Calculated properties

Crystal & Symmetry & System & Functional & Remark & Calculated band gap [eV] & experiment \\
\hline
ScTiRuB₂ & Pmc2₁ & - & GGA-PBEsol & - & 0.00 & - \\
Li₂ZrP₂ & P3̄m1 & - & HSE & - & 0.06 & - \\
BeGa₂O₄ & Fd3̄m & - & DD-r2SCANH with spin-orbit coupling & - & 7.44 & - \\
ZnTe & F-43m & - & DD-RSH-CAM with spin-orbit coupling & - & 2.40 & band gap = 2.25 eV (zinc blende) \\
RbSiH3 & P21/m & - & G0W0 with spin-orbit coupling & - & 3.85 & - \\
LiCoTiO₄ & Imma & - & HSE & - & 3.53 & - \\
SnGeO3 & R-3 & - & r2SCAN+rVV10 & - & 2.24 & - \\
α-Fe₂O₃ & R3̄c & - & r2SCAN+U & - & 2.44 & band gap = 2.2 eV (α, pure) \\
Ge(SH)₂ & P2₁ & - & r²SCAN & - & 1.52 & - \\
KNaNb₂O₆ & R3 & - & HSE & - & 3.78 & - \\
KHoS₂ & P6₃/mmc & - & r2SCAN+rVV10 & 4f levels left out & 2.70 & - \\
NaAu₄Ga₄ & I422 & - & r²SCAN & - & 0.00 & - \\
GeAs₂ & Pnma & - & DD-RSH-CAM with spin-orbit coupling & - & 0.46 & GeAs2 (orthorhombic GeAs2 type, Pbam): band gap = 1.06 eV \\
PTeO₄F & Ima2 & - & G0W0 with spin-orbit coupling & - & 6.32 & - \\
YSBr & Pmmn & - & optB86b-vdW & - & 2.77 & - \\
TlF & P4/nmm & - & HSE & - & 3.61 & - \\
RbBrF6 & R-3m & - & r²SCAN & - & 4.23 & - \\
LiBiS2 & Fd-3m & - & G0W0 with spin-orbit coupling & - & 1.90 & - \\
Pt₂B & P4/mmm & no spin & r²SCAN & - & 0.00 & - \\
BaZr₂SnO₆ & R3m & - & HSE & - & 3.91 & - \\
ScFeB₂ & Pnma & - & r²SCAN & - & 0.00 & - \\
Cd₂Al₃O₆ & I4̄3m & - & HSE & - & 4.08 & - \\
ScAlSb₂O₆ & P2₁/c & - & r2SCAN+rVV10 & - & 2.20 & - \\
Tl₄CaF₆ & R3̄ & - & r²SCAN & - & 3.76 & - \\